{"formula": "Al4PAs3", "sg": "Amm2", "xc": "PBEsol", "remark": "doubtful", "mean high-frequency relative permittivity": 9.219, "orientation-averaged phonon thermal conductivity at 300 K [W/m·K]": 44.81, "κ_l,avg (300 K, no isotope scattering) [W/m·K]": 44.81, "zero-frequency electronic refractive index (directional average)": 3.036}